Simulation summary

formula & system & theory & remark & result \\
\hline
Ge(100)-(2×1), with one SH and one H on each dimer, and every SH on the same side of the row & band of the Ge-H stretch of GeH bonded to three Ge (one mode per cell) at the reacting site after the step S-H* + MoO2Cl2 → S-MoO2Cl* + HCl, 1.3 nm² cell & GGA-PBEsol & the product may have lower forms & mean bond distance of the stretching bonds 1.546 Å \\
low-cristobalite SiO₂(101) (single-silanol coverage: 4.9 nm⁻²) & band of the O-H stretch of weakly hydrogen-bonded OH bonded to Si (the higher in wavenumber of 2 such; 2 modes per cell) at the reacting site before the step O-SiMe3* + SiCl4 → O-SiCl3* + SiMe3Cl (earlier: SiMe3(NMe2) binds at O-H and loses NMe2 as HNMe2), 1.6 nm² per periodic cell & rev-vdW-DF2 & - & mean bond distance of the stretching bonds 0.977 Å \\
a-InGaZnO₄ (6.9 OH/nm²) & band of the O-C stretch of CH bonded to two C and O (mixed with the C-C stretch of CH3 bonded to C; one mode per cell) at the reacting site after the step O-AlMe(OiPr)* + H2O → O-Al(OH)(OiPr)* + CH4 (earlier: AlMe2(OiPr) monomer binds at O-H and loses Me as CH4), 1.2 nm² per periodic cell & GGA-PBEsol & one small patch, and a learned potential made the glass; the product may have lower forms & mean bond distance of the stretching bonds 1.457 Å \\
H-passivated Si(100)-2×1 surface made up of H–Si–Si–H dimers & band of the C-C stretch of CH bonded to two C and Ru (mixed with the bend of CH bonded to two C and Ru; the 2nd highest in wavenumber of 3 such; one mode per cell) at the reacting site after the step Si-H* + Ru(EtCp)(dmpd) → Si-Ru(EtCp)* + Hdmpd (dmpd = 2,4-dimethylpentadienyl), 1.2 nm² per periodic cell & GGA-PBEsol & the product may have lower forms & mean bond distance of the stretching bonds 1.426 Å \\
β-Si3N4(0001) with 6.0 NH2 and 6.0 NH per nm² & band of the antisymmetric N-H stretch of weakly hydrogen-bonded NH2 bonded to Si (2 modes per cell) at the reacting site after the step N-H* + Mo(NtBu)2(NMe2)2 → N-Mo(NtBu)2(NMe2)* + HNMe2, 1.5 nm² cell & r²SCAN+rVV10 & the product may have lower forms & mean bond distance of the stretching bonds 1.011 Å; bond-parallel Cartesian force constant k_∥ between the two bonded atoms 42.0 eV/Å²; HB length (H...N) 2.35 Å \\
Mo(110) with no preadsorbed species & band of the C-H stretch of CH bonded to two C and two Mo (the higher in wavenumber of 2 such; one mode per cell) at the reacting site after the step C5H5* → C5H4* + H* (earlier: Cp is adsorbed alone), 1.1 nm² per periodic cell & r²SCAN+rVV10 & the product may have lower forms & mean bond distance of the stretching bonds 1.106 Å; bond-parallel Cartesian force constant k_∥ between the two bonded atoms 27.2 eV/Å² \\
bare (101̄0) surface of AlN & band of the antisymmetric N-C stretch of CH3 bonded to N (the highest in wavenumber of 3 such; one mode per cell) at the reacting site after the step Hf(NMe2)4 → Hf(NMe2)3* + NMe2*, 0.9 nm² per periodic cell & GGA-PBEsol & the product may have lower forms & mean bond distance of the stretching bonds 1.439 Å \\
hydroxylated (1̄11)-oriented monoclinic HfO₂ surface with 2.3 × 10¹⁴ terminal and 2.3 × 10¹⁴ bridging OH per cm² & band of the Si-O stretch of O bonded to three Hf and Si (one mode per cell) at the reacting site after the step O-H* + SiCl4 → O-SiCl3* + HCl, 1.3 nm² per periodic cell & GGA-PBEsol & the product may have lower forms & mean bond distance of the stretching bonds 1.815 Å \\
bare (110) surface of GaAs & band of the symmetric C-H stretch of CH3 bonded to Si (3 modes per cell) at the reacting site after the step SiMe3(NMe2) → SiMe3* + NMe2*, 1.4 nm² per periodic cell & rev-vdW-DF2 & the product may have lower forms & mean bond distance of the stretching bonds 1.103 Å \\
hydroxylated α-Al₂O₃(0001) (15.3 bridging OH/nm²) & band of the O-H stretch of OH bonded to two Al (2 modes per cell) at the reacting site after the step O-H* + O-SiMe2(NMe2)* → (O)2SiMe2* + HNMe2 (earlier: SiMe2(NMe2)2 binds at O-H and loses NMe2 as HNMe2), 1.4 nm² per periodic cell & r²SCAN+rVV10 & the product may have lower forms & mean bond distance of the stretching bonds 0.957 Å; bond-parallel Cartesian force constant k_∥ between the two bonded atoms 51.0 eV/Å² \\
Ir(111) with no preadsorbed species & band of the C-C stretch of CH2 bonded to C and Ir (one mode per cell) at the reacting site after the step Ru(EtCp)2 → C14H17Ru* + H* (Ru(EtCp)2 dissociates at a C-H bond of an ethyl's CH3), 1.0 nm² per periodic cell & r²SCAN+rVV10 & the product may have lower forms & mean bond distance of the stretching bonds 1.527 Å; bond-parallel Cartesian force constant k_∥ between the two bonded atoms 15.8 eV/Å²; assigned motion's contribution to the vibrational band 46 % \\
Al(111) with no preadsorbed species & band of the symmetric N-C stretch of CH3 bonded to N (one mode per cell) at the reacting site after the step SiMe3* → SiMe2* + Me* (earlier: SiMe3(NMe2) dissociates at its bond to NMe2), 1.1 nm² per periodic cell & r²SCAN+rVV10 & the product may have lower forms & mean bond distance of the stretching bonds 1.479 Å; bond-parallel Cartesian force constant k_∥ between the two bonded atoms 17.0 eV/Å² \\